Calculated properties

Task: estimate the CCSD(T)//ωB97X-D3(BJ) result for gaseous TaO (name: tantalum monoxide) (remark: not checked against measurements).
Answer: vertical ionization energy 7.99 eV and adiabatic ionization energy 8.00 eV

Task: estimate the HSE06 on r²SCAN geometries result for a Zn atom (bonded to 4 O at 1.92 to 2.07 Å) in low-density a-InGaZnO4 model with ρ = 4.75 g·cm⁻³ (defect-free, quenched sample 8) (remark: such values missed their lab check; a learned potential made the glass).
Answer: quadrupole coupling C_Q of ⁶⁷Zn 22.6 MHz

Task: estimate the rev-vdW-DF2//r²SCAN+rVV10 result for the reaction Cl* + H* → HCl(g) (recombinative desorption) at the two atoms of one dimer (Si-Cl and Si-H) on otherwise H-covered silicon(001)-2×1, strained by −1.5% in-plane (2.29 nm² cell) (remark: not checked against measurements).
Answer: reaction energy (to the separated products) 2.81 eV, reaction energy (to the adsorbed products, before desorption) 2.54 eV and desorption energy of the gaseous product 0.27 eV

Task: estimate the rev-vdW-DF2 result for Cl adatom on the Mo(110) surface with an initial O areal density of 5.3 nm⁻² (1.12 nm² cell).
Answer: shortest bond from adsorbate Cl to surface Mo 2.50 Å

Task: estimate the r²SCAN result for an O atom (bonded to 2 In and 1 Ga; 2.82 Å from the defect) at interstitial H (charge +1; as a hydroxyl; nearest metals Ga at 2.5 Å, In at 2.6 Å, In at 2.6 Å, In at 2.9 Å and In at 2.9 Å) in non-crystalline In-Ga oxide of metal composition In:Ga = 1:2 (remark: not checked against measurements; a learned potential made the glass; includes a lasting rearrangement of the glass; without the cell's charged background, about 0.2 eV higher per unit of positive charge; with the core hole its sign may differ).
Answer: initial-state O 1s binding-energy shift (relative to its element's mean in the defect-free film) 0.00 eV and initial-state O 1s binding-energy shift (relative to the same atom without the defect) -0.09 eV

Q: What does r²SCAN ΔSCF on HSE06 geometries give for an O atom (bonded to 1 Si at 1.60 Å and 1 Hf at 1.99 Å with an angle of 131°; 1.7 Å into the amorphous SiO2 from the SiO2/Hf0.5Zr0.5O2 interface nearest the channel's lower face) in a stack of Hf0.5Zr0.5O2/SiO2/Si(001) (remark: atoms' shifts narrowly missed their lab check; one small model of the interface)?
A: The core-level O 1s binding-energy shift (relative to the mean line inside the amorphous SiO2 on the channel's upper face) is -1.44 eV.

Q: What does LAK on r²SCAN geometries give for an O atom (bonded to 3 Ga; 2.66 Å from the defect) at an O vacancy (charge 0; the missing O was bonded to 3 Ga; nearest metals Ga at 1.5 Å, Ga at 1.7 Å, Ga at 2.0 Å, Ga at 2.8 Å and Ga at 3.1 Å) in Ga2O3 (amorphous) (remark: such values missed their lab check; a learned potential made the glass)?
A: The quadrupole coupling C_Q of ¹⁷O is 5.23 MHz.

Q: What does r²SCAN give for Mn substituting for Ge (Mn_Ge) in zinc-blende Ge0.5Si0.5?
A: The distance from the Mn atom to its nearest neighbour, Si (charge +1) is 2.40 Å, the displacement of the Mn atom from the lattice site (charge +1) is 0.13 Å, the distance from the Mn atom to its nearest neighbour, Si (charge 0) is 2.39 Å, the displacement of the Mn atom from the lattice site (charge 0) is 0.02 Å, the distance from the Mn atom to its nearest neighbour, Si (charge -1) is 2.37 Å and the displacement of the Mn atom from the lattice site (charge -1) is 0.05 Å.

Q: What does transition-state theory on r²SCAN+rVV10 give for the reaction O-H* + Ru(EtCp)2 → O-Ru(EtCp)* + EtCpH (Ru(EtCp)2 = bis(ethylcyclopentadienyl)ruthenium) at a full inhibitor layer of butyltrihydroxysilane (bound by Si(nBu)(OH)3 + H* → SiC4H11O2* + H2O; 2.8 per nm²), less one molecule per cell, on a-SiO2 with a surface OH coverage of 4.1 per nm² (1.45 nm² cell, gas at 10 Pa) (remark: not checked against measurements; one patch of a glass that a learned potential made; the separated products may be too high; the slab has a lower form; with estimated vibrations)?
A: The Arrhenius activation energy of desorption of the gaseous product (250 °C) is 1.00 eV, the log10 of the prefactor of desorption of the gaseous product in s⁻¹ (250 °C) is 17.7 and the log10 of the rate constant of desorption of the gaseous product in s⁻¹ (250 °C) is 8.1.

Q: What does r²SCAN give for layered hexagonal (held flat) GaN with Zn on 16.7% of the cation sites and Si on 16.7% of the cation sites (stress-free, one quasi-random Ga32Zn8Si8N48 cell) (remark: not checked against measurements)?
A: The lattice constant a is 3.274 Å and the lattice constant c is 4.690 Å.

Task: estimate the r²SCAN result for the Al-H pair (Al_Ga–H_i) in gallium nitride (GaN) (charge +1, Cs symmetry, local vibrational mode: the highest of 6, mainly a stretch of N-H).
Answer: share of the mode's kinetic energy (on the defect's H) 0.94, share of the mode's kinetic energy (on an N 1.01 Å from the defect's H) 0.06 and angle of the motion from the c axis (for the defect's H) 0 degrees

Task: estimate the B2GP-PLYP-D3(BJ)//ωB97X-D3(BJ) result for gaseous SiF3(OSiMe3) (name: trifluoro(trimethylsiloxy)silane) (remark: not checked against measurements; the ion is at best metastable; a dipole-bound anion wouldn't show in this basis).
Answer: adiabatic electron affinity -0.75 eV

Q: What does PBE0-D3(BJ) on r²SCAN+rVV10 geometries give for the reaction Si-O + NH3 → Si-NH2 + H-O of one molecule with one Si-O bond in PSG with a cation fraction P/(P + Si) of 1/9 (model Si32P4O74) (at one 1.6 Å bond picked as typical, with the attacked Si bonded to 4 O, and the leaving O to 2 Si at an angle of 161° to the bond) (remark: not checked against measurements; the glass is a bond-switching model)?
A: The energy of the molecule beside the bond before it reacts (relative to the free gas and the empty glass) is -0.39 eV.

Q: What does r²SCAN+rVV10 give for the reaction O-H* + SiCl4 → O-SiCl3* + HCl (first ligand exchange) on hydroxylated anatase TiO2(001), OH_t density = 4.7 nm⁻² (t = terminal) (1.28 nm² cell) (remark: a more strongly bound state lies off this path)?
A: The zero-point correction to the adsorption energy before reaction is 0.02 eV.

Task: estimate the r²SCAN result for an O atom (bonded to 1 In and 2 Ga; 3.20 Å from the defect) at an O vacancy (charge 0; the missing O was bonded to 3 Ga; nearest metals Ga at 1.5 Å, Ga at 1.7 Å, Ga at 2.3 Å, Ga at 3.1 Å and Zn at 3.1 Å) in non-crystalline In–Ga–Zn oxide with [In]:[Ga]:[Zn] = 1:4:1 (remark: such values missed their lab check; a learned potential made the glass).
Answer: quadrupole coupling C_Q of ¹⁷O 5.99 MHz and field-gradient asymmetry η 0.45

Q: What does rev-vdW-DF2 give for SiFI2(ads) → SiI2(ads) + F(ads) on Si-terminated CoSi2(111)?
A: The F-Si distance in the transition state (breaking bond) is 2.29 Å, the magnitude of the transition state's imaginary frequency (rigid slab) is 124 cm-1, the net Bader charge on the adsorbate in the transition state is -0.54 e and the zero-point correction to the forward barrier is -0.02 eV.